Computed values

β-phase Si$_3$N$_4$(0001) with surface group densities of 6.0 nm⁻² (NH$_2$) and 6.0 nm⁻² (NH), reaction N-Zr(NMe2)3* + NH3 → N-Zr(NH2)(NMe2)2* + HNMe2 (co-reactant's ligand exchange; following N-H* + Zr(NMe2)4 → N-Zr(NMe2)3* + HNMe2; the grafted Zr is bonded to one NH and one NH2 of the surface), A = 1.50 nm² per surface cell by transition-state theory on ωB97M-V//r²SCAN+rVV10 (remark: r2SCAN+rVV10 missed its lab check on barriers) -> common logarithm of the rate constant in s⁻¹ for the adsorbed reactant to cross the barrier at 300 °C 3.0, common logarithm of the rate constant in s⁻¹ for the adsorbed reactant to cross the barrier at 400 °C 4.3
non-crystalline SiO$_2$ bearing 4.1 surface OH groups per nm², reaction O-H* + SiMe2Cl2 → O-SiMe2Cl* + HCl (first ligand exchange), in-plane supercell area of 1.45 nm² by transition-state theory on HSE06-D3(BJ)//r²SCAN+rVV10 with a ωB97M-V cluster correction (remark: r2SCAN+rVV10 missed its lab check on barriers; one patch of a glass that a learned potential made) -> lg(k/s⁻¹) for passage over the barrier from the adsorbed state at 400 °C 1.2
Ge(100)-(2×1) slab, one SH plus one H per dimer, every SH on the same row side, etch step (*Ge)2(*GeH)Ge(SH) + HF(g) + H2O(g) → (*Ge)2(*GeH)GeF + H2O(g) + H2S(g) (HF replacing SH, with H2O as the proton's relay), site Ge starting with bonds to S at 2.26 Å and to Ge at 2.45, 2.46, 2.50 Å, 1.28 nm² cell by transition-state theory on RPBE//r²SCAN+rVV10 (remark: r2SCAN+rVV10 missed its lab check on barriers) -> lg(k/s⁻¹) at 25 °C, reactant already adsorbed -7.0, lg(k/s⁻¹) at 250 °C, reactant already adsorbed 0.9